DD-PBE0 on HSE06 geometries gives a N–Si defect pair (NO–SiLa) in hexagonal La2O3 [P-3m1, No. 164] (charge +3, spin 1/2, on the O site with 4 La at a mean 2.39 Å, about C1 symmetry, nucleus: N with 1 O at 1.36 Å, 1 Si at 1.82 Å and 2 La at 2.71 to 3.01 Å, part of the defect and with the most spin) an isotropic ¹⁴N hyperfine coupling a of 27.3 MHz, an axial ¹⁴N hyperfine coupling b (A∥ = a + 2b) of 33.3 MHz, a quadrupole coupling eQVzz/h of ¹⁴N of -5.11 MHz and a net spin on the atom (in its Voronoi cell) of 0.642 electrons.